Sr$_3$Mg$_2$In$_9$ in Immm by r2SCAN meta-GGA => rigidity modulus 19 GPa, Young's modulus 49 GPa
Zr$_5$N$_6$ in C2/m by DFT-LDA => rigidity modulus 155 GPa, Young's modulus 381 GPa
HfMoMn in Imma by r2SCAN meta-GGA => rigidity modulus 73 GPa, Young's modulus 191 GPa
Ti$_8$Ga$_4$CN$_3$ in P$\bar{3}$m1 by r2SCAN meta-GGA => rigidity modulus 120 GPa, Young's modulus 289 GPa
Ta$_8$Zn in I4/mmm by r2SCAN+rVV10 => rigidity modulus 56 GPa, Young's modulus 154 GPa
AlTiN$_2$ in P4/mmm by r2SCAN meta-GGA => rigidity modulus 203 GPa, Young's modulus 490 GPa [experiment: Ti0.5Al0.5N (alloy): Young's modulus = 450 GPa (film, approximate, sputtered coating, residual stress -1.5 GPa)]
Gd$_2$NBr$_3$ in P$\bar{1}$ by r2SCAN meta-GGA => rigidity modulus 12 GPa, Young's modulus 31 GPa
Zr$_7$N$_8$ in C2/m by r2SCAN+rVV10 => rigidity modulus 161 GPa, Young's modulus 395 GPa
Y$_7$Cu$_{16}$FeO$_{32}$ in C2 by r2SCAN+U => rigidity modulus 70 GPa, Young's modulus 185 GPa
DyMn$_2$Si$_2$ in I4/mmm by r2SCAN meta-GGA => rigidity modulus 90 GPa, Young's modulus 220 GPa
Os$_2$BeGa in Fm$\bar{3}$m, spin-restricted by r2SCAN meta-GGA => rigidity modulus 101 GPa, Young's modulus 270 GPa
CaRhBi in Pnma by r2SCAN meta-GGA => rigidity modulus 27 GPa, Young's modulus 72 GPa
SrSc2O4 in Pnma by r2SCAN meta-GGA => rigidity modulus 90 GPa, Young's modulus 227 GPa
Th3Pd2Ge4 in C2/m by r2SCAN meta-GGA => rigidity modulus 56 GPa, Young's modulus 144 GPa
Lu$_2$MgTe$_4$ in P2/m by r2SCAN+rVV10 => rigidity modulus 27 GPa, Young's modulus 68 GPa
Ti2Ge in P-62m by r2SCAN meta-GGA => rigidity modulus 81 GPa, Young's modulus 204 GPa